ωB97X-D3(BJ) gives the RhCl3 + SiH(CH3)3 → RhHCl2 + SiCl(CH3)3 ligand-exchange transition state in the gas phase (triplet path) a Rh-Cl distance (breaking bond) of 2.33 Å, a Rh-Cl Mayer bond order (breaking bond) of 0.78, a Si-H distance (breaking bond) of 2.17 Å, a Si-H Mayer bond order (breaking bond) of 0.09, a Rh-H distance (forming bond) of 1.49 Å and a Rh-H Mayer bond order (forming bond) of 0.82.